First-principles data

r2SCAN gives O at the Σ5 (210)[001] symmetric tilt grain boundary in fcc Rh (one solute atom per 0.81 nm²) (remark: not checked against measurements; the host has moments that may be an artifact) a solute energy at the most stable free-surface site on either side of the fracture, relative to interstitial solution in bulk Rh (negative = segregates) of -3.40 eV.